Crystal & Space group & Theory & Result \\
\hline
Zr3Au6Fe2Co & C2/m & DFT-HSE06 & B$_{0}$ 173 GPa \\
Al4 Ni1 Ti1 & Amm2, No. 38 & SevenNet-l3i5 (machine-learned potential) & lowest optical-branch frequency at the BZ center (negative for an imaginary mode) 83.34 cm⁻¹ \\
As3 Ga2 In1 & C222$_{1}$, No. 20 & DFT-r2SCAN & volume per atom 24.5 A^3/atom \\
Gd1 H6 Rh1 & R$\bar{3}$m, No. 166 & DFT-PBEsol & lowest optical-branch frequency at the BZ center (negative for an imaginary mode) 71.84 cm⁻¹ \\